Calculated properties

compound & space group & case & theory & remark & result \\
\hline
hexagonal lanthanum oxide & - & silicon-for-lanthanum substitution (Si_{La}), charge -1, Cs symmetry, atom: the defect's Si, with 3 O as neighbours & DFT-r2SCAN & the structure may be metastable in r2SCAN & largest wavenumber from the one-atom partial Hessian (rest of the lattice frozen) 478 1/cm; second-highest vibrational wavenumber from the single-atom partial Hessian (all other atoms frozen) 461 1/cm; lowest principal Einstein frequency of the atom with the rest of the lattice held fixed 359 1/cm \\
amorphous In-Ga oxide (In:Ga = 2:1) & - & O atom (bonded to 2 In and 1 Ga; 3.19 Å from the defect) at an O vacancy holding two H (charge +2; as one H on metal and a hydroxyl; the missing O was bonded to 2 In and 2 Ga; nearest metals Ga at 1.9 Å, In at 2.2 Å, In at 2.3 Å, Ga at 3.3 Å and Ga at 3.5 Å) & DFT-r2SCAN & such values missed their lab check; a learned potential made the glass & ¹⁷O quadrupole coupling constant (C_Q) 3.88 MHz; asymmetry parameter of the nuclear quadrupole interaction 0.42 \\
reaction TiCp2* → Ti(cyclo[CCHCHCHCH])(Cp)* + H* on Si/Ti-terminated Ti5Si3(0001) & - & - & rev-vdW-DF2 & this method puts whole depositions too far uphill; the program warned about an electronic state; an adsorbate's ring lies on the surface, and has nearly left its metal & ΔE_rxn (species adsorbed separately) -1.16 eV \\
Al(C2H5)3 adsorbed on the Al-terminated Al3Ta(110) surface pre-covered by 5.0 I nm⁻² & - & 1.4 nm² cell & rev-vdW-DF2 & an adsorbed state may be short-lived & longest Al-C bond length in the adsorbate 1.99 Å; max. C-C bond length (adsorbate) 1.54 Å \\
gaseous WF5(SMe) & - & name: pentafluoro(methanethiolato)tungsten & binary-encounter-Bethe (BEB) theory on G0W0 levels//ωB97X-D3(BJ) & not checked against measurements & total electron-impact ionization cross section at 100 eV 16.1 Å²; total electron-impact ionization cross section at 200 eV 14.0 Å²; total electron-impact ionization cross section at 500 eV 8.91 Å²; total electron-impact ionization cross section at 1000 eV 5.59 Å² \\
gas-phase ligand exchange TiH(CH3)Cp2 + SiH4 → TiH2Cp2 + SiH3CH3 & - & - & transition-state theory with Eckart tunneling on ωB97M-V//ωB97X-D3(BJ) & not checked against measurements & log10 k_HPL at 100 °C (k in cm³/molecule/s) -25.5; log10 k_HPL at 200 °C (k in cm³/molecule/s) -23.3; log10 k_HPL at 300 °C (k in cm³/molecule/s) -21.9; log10 k_HPL at 400 °C (k in cm³/molecule/s) -20.8 \\
V_O–Cl complex near the a-Al2O3/1L-MoS2 interface & - & 1.5 Å into the amorphous Al2O3 from interface 1 & HSE06+D3(BJ) & one site in one model; includes a wider rearrangement of the stack; a lower structure may be missing; not checked against measurements & passivation reaction energy (negative if exothermic) exchanging atoms with Cl2 molecules at a Fermi level at mid-gap of monolayer MoS2 -1.96 eV; passivation reaction energy (negative if exothermic) from HCl, releasing 1/2 H2 (Fermi level at mid-gap of monolayer MoS2) -0.99 eV \\
a-In-Zn-O (cation ratio In:Zn = 1:3) & - & Zn atom (with a share of the trapped electrons; neighbours O at 1.98, 2.03 and 2.08 Å; nearest metal Zn at 2.49 Å; 2.49 Å from the defect) at interstitial H (charge -1; as a hydroxyl; nearest metals Zn at 2.2 Å, Zn at 2.4 Å, Zn at 2.5 Å, Zn at 2.5 Å and Zn at 2.6 Å) & HSE06 ΔSCF on r2SCAN geometries & not checked against measurements; a learned potential made the glass; it may ionize in a larger cell; metals trap two of the electrons, and in HSE06 such forms are almost never as stable as charge +1; without the cell's charged background, about 0.2 eV higher per unit of positive charge & Zn 2p core-level shift (CLS) from the mean Zn binding energy in the pristine film 0.18 eV \\
α-cristobalite SiO2(101) surface with 4.9 single silanols/nm² & - & etch step (*NH)(*O)2SiF + HCl(g) → (*NH)(*O)SiClF + *OH (HCl breaking the Si-O back bond; NH in place of one of the site's O neighbours), 1.63 nm² cell & RPBE//r2SCAN+rVV10 & not checked against measurements & E_ads = E(surface + reactant) − E(surface) − E(reactant) -0.06 eV; ΔE (separated reactants → product) 1.22 eV; relative energy of the product at the best site found (separated reactants as zero) 0.54 eV \\
gaseous AlH3(NHMe2) & - & name: (dimethylamine)trihydridoaluminium & binary-encounter-Bethe (BEB) theory on G0W0 levels//ωB97X-D3(BJ) & not checked against measurements & incident electron energy at maximum ionization cross section 66 eV \\
a-In-Zn-O (cation ratio In:Zn = 5:1) & - & In atom (bonded to 5 O at 2.07 to 2.15 Å) (the lower in coupling of 2 such), defect-free, quenched sample 4 & LAK on r2SCAN geometries & such values missed their lab check, which had only other elements; a learned potential made the glass & quadrupole coupling constant C_Q of ¹¹⁵In -101 MHz \\
hydroxylated anatase TiO2(001), with 4.7 terminal OH per nm² & - & Ti atom (in C2H7O3Ti; bonded to 3 O, and to 2 O of the surface) of the adsorbed product of the step O-Ti(OMe)3* + H2O → O-Ti(OH)(OMe)2* + MeOH (earlier: Ti(OMe)4 monomer binds at O-H and loses OMe as MeOH), coverage 0.78 per nm² & r2SCAN on r2SCAN+rVV10 geometries & the real surface's full reconstruction is left out; the product may have lower forms & Bader charge on Ti in the ground state 2.28 e; Bader charge of Ti with the core hole (hole charge included) 2.08 e; core-hole-induced increase in the adsorbate's Bader electron count (overestimates CT) 0.52 \\
amorphous In-Ga-Zn oxide (In:Ga:Zn = 2:3:1) & - & Ga atom (bonded to 5 O; 3.97 Å from the defect) at an O vacancy holding one H (charge -1; as H on metal; the missing O was bonded to 3 In; nearest metals In at 1.8 Å, In at 2.3 Å, In at 2.5 Å, Zn at 2.9 Å and Ga at 3.0 Å) & LAK on r2SCAN geometries & such values missed their lab check; a learned potential made the glass; metals trap two of the electrons, and in HSE06 such forms are almost never as stable as charge +1 & quadrupole interaction constant C_Q of the ⁷¹Ga nucleus -8.9 MHz \\
gas-phase insertion TaH3Cp2 + SiCl2 → TaH2(SiHCl2)Cp2 & - & - & ωB97M-V//ωB97X-D3(BJ) & - & Eckart tunneling correction factor for the highest transition state at 100 °C 1; Eckart tunneling correction factor for the highest transition state at 200 °C 1; Eckart tunneling correction factor for the highest transition state at 300 °C 1; Eckart tunneling correction factor for the highest transition state at 400 °C 1 \\
β-Si3N4(0001) with 6.0 Si-H and 6.0 NH per nm² & - & band of the bend of SiH bonded to three N (mixed with the antisymmetric Si-N stretch of NH bonded to two Si; the higher in wavenumber of 2 such; 3 modes per cell), 1.5 nm² cell & r2SCAN+rVV10 & less sure, as it couples to atoms that were held & contribution of the assigned motion to the band 49 % \\
gaseous Mo(CO)4(N2) & - & name: tetracarbonyl(dinitrogen)molybdenum & G0W0@ωB97X-D3(BJ)//ωB97X-D3(BJ) & not checked against measurements & E_B of occupied level 13 (numbered from the HOMO, degenerate levels grouped) 20.1 eV; E_B of occupied level 14 (numbered from the HOMO, degenerate levels grouped) 33.9 eV; E_B of occupied level 15 (numbered from the HOMO, degenerate levels grouped) 34.7 eV; E_B of occupied level 16 (numbered from the HOMO, degenerate levels grouped) 35.2 eV \\
Ta2O5 glass & - & reaction Ta-O + H2S → Ta-SH + H-O of one molecule with one Ta-O bond, at one 2.02 Å bond picked as typical, with the attacked Ta bonded to 6 O, and the leaving O to 2 Ta at an angle of 167° to the bond & r2SCAN on r2SCAN+rVV10 geometries & the same calculation in r2SCAN+rVV10 missed its lab check on reaction energies; a learned potential made the glass; other bonds change too; the search is unsure in glasses with a metal; the attacked bond doesn't fully break & reaction energy relative to the gas-phase molecule and the pristine glass (negative = exothermic) 1.35 eV \\
PSG with a 1:8 P:Si atomic ratio (modeled as Si32P4O74) & - & reaction Si-O + CH3OH → Si-OCH3 + H-O of one molecule with one Si-O bond, at one 1.62 Å bond picked as typical, with the attacked Si bonded to 4 O, and the leaving O to 2 Si at an angle of 131° to the bond & r2SCAN+rVV10 & the glass is a bond-switching model & zero-point energy correction to the pre-reaction complex energy (relative to the free gas and the empty glass) 0.11 eV; ZPE of the transition state minus that of the free gas and the empty glass 0.01 eV; ΔE_ZPE for the reaction (starting from the free gas and the empty glass) 0.10 eV \\
isolated titanium adatom on the (100) surface of copper subjected to 3% tensile biaxial strain & - & - & r2SCAN+rVV10 & not checked against measurements & lowest hopping diffusion barrier 0.411 eV; activation barrier for atomic exchange between the adatom and the surface layer 0.521 eV \\
ordered Hf0.5Zr0.5O2 & Pc, monoclinic & scandium–scandium defect pair (Sc_{Hf}–Sc_{Hf}), polar orthorhombic phase, Hf and Zr in alternate (001) planes, charge -1, spin 1/2, about C1 symmetry, nucleus: Zr with 7 O at 2.04 to 2.25 Å, 2.25 Å from the atom with the most spin & DFT-HSE06 & this charge is never the stable one & e²qQ/h (⁹¹Zr) -32.8 MHz; nuclear quadrupole coupling asymmetry η 0.31; Voronoi spin population of the atom -0.010 electrons; s contribution to the site's PAW-sphere spin magnetisation -0.002 electrons; N_d↑ − N_d↓ in the atom's PAW sphere -0.008 electrons \\
Mg-substituted polar orthorhombic Hf0.5Zr0.5O2 with Mg on 3.12% of cation sites, having compensating vacancies on 1.56% and uncompensated vacancies on 1.56% of its O sites & - & stress-free, one quasi-random Zr16Hf15MgO62 cell, uniform polarization reversal with the polar and spacer layers swapping roles & r2SCAN+rVV10 & - & average displacement of the anions with respect to the cations 0.532 Å; mean effective charge of an anion over its switching displacement -2.00 e \\
Sb interstitial in hydrogenated amorphous silicon (a-Si:H, 10 at.% H) & - & charge -1, Fermi level at mid-gap, mean over cells' lowest sites & PBEsol on r2SCAN geometries & not checked against measurements; a learned potential made the glass; the glass settled further in some cells; this method may prefer other sites & solution energy relative to bulk Sb -0.05 eV; solution energy relative to a free Sb atom -3.15 eV \\
Y2Si2O7 glass & - & one Ar atom & r2SCAN on r2SCAN+rVV10 geometries & not checked against measurements; a learned potential made the glass & incorporation energy at the lowest-energy site (relative to the isolated gas species, negative if bound, median of 5 supercells) 0.75 eV \\
originally adsorbate-free Si(111) in the (2×2) adatom/rest-atom reconstruction, with 5.2 Br nm⁻² added by adsorption & - & reaction HBr(g) → Br(surface) + 1/2 H2(g), 1.53 nm² cell & RPBE//r2SCAN+rVV10 & r2SCAN+rVV10 missed its lab check on metals; a rebuilt layer, which a real surface needn't reach & integral reaction energy at this coverage, averaged from zero coverage -1.40 eV \\